GaNH₃F₃ (100) surface [Aem2, No. 39], terminated by a half layer of F over H by r²SCAN+rVV10 -> outward shift δz of outer F atoms with respect to mid-slab -0.16 angstrom
InAuYb (101̄0) surface [P6̄2m, No. 189], terminated by a half layer of InAuYb over In by DFT (r2SCAN) -> outward shift δz of outer Yb atoms with respect to mid-slab -0.24 angstrom, outward shift δz of outer Au atoms with respect to mid-slab -0.26 angstrom, outward shift δz of outer In atoms with respect to mid-slab 0.18 angstrom
Sr2Mn2SnO8 [C2/m], (100) surface, ending in Sr over 4 O by r²SCAN+U -> outward shift δz of outer Sr atoms with respect to mid-slab -0.31 angstrom
MnP-type ZrTe [Pnma], (100) surface, ending in Te over Zr by DFT (r2SCAN) -> outward shift δz of outer Te atoms with respect to mid-slab -0.12 angstrom
Hf₄BN₃ (110) surface [Pm3̄m, No. 221], terminated by a half layer of Hf₂N₂ over Hf₂BN by DFT (r2SCAN) -> outward shift δz of outer Hf atoms with respect to mid-slab -0.19 angstrom, outward shift δz of outer N atoms with respect to mid-slab -0.17 angstrom
Ti₂GeSi₃ (130) surface [C222₁, No. 20], terminated by Ti₂GeSi₃ over Ti₂GeSi₃ by DFT (r2SCAN) -> outward shift δz of outer Si atoms with respect to mid-slab -0.10 angstrom, outward shift δz of outer Ti atoms with respect to mid-slab -0.09 angstrom, outward shift δz of outer Ge atoms with respect to mid-slab 0.06 angstrom
CuBiO₂ (010) surface [C2/m, No. 12], terminated by CuBiO2 over CuBiO2 by DFT (r2SCAN) -> outward shift δz of outer Bi atoms with respect to mid-slab -0.13 angstrom
AgLaBaTe₂S (130) surface [Cmcm, No. 63], terminated by Ag over S by r²SCAN+rVV10 -> outward shift δz of outer Ag atoms with respect to mid-slab -0.63 angstrom
V₂Pt₃S₈ (100) surface [Pbam, No. 55], terminated by S over Pt, S, S, V and S by DFT (r2SCAN) -> outward shift δz of outer S atoms with respect to mid-slab 0.00 angstrom
MgB₂S₄O₁₆ (111̄) surface [C2/c, No. 15], terminated by O over O, O, S and MgO by DFT (r2SCAN) -> outward shift δz of outer O atoms with respect to mid-slab 1.08 angstrom
YbNi4Au [F-43m], (100) surface, ending in half a plane of Au over 2 Ni by DFT (r2SCAN) -> outward shift δz of outer Au atoms with respect to mid-slab -0.23 angstrom
CsCl-type SmCd [Pm-3m], (110) surface, ending in SmCd over SmCd by DFT (r2SCAN) -> outward shift δz of outer Cd atoms with respect to mid-slab -0.12 angstrom, outward shift δz of outer Sm atoms with respect to mid-slab 0.01 angstrom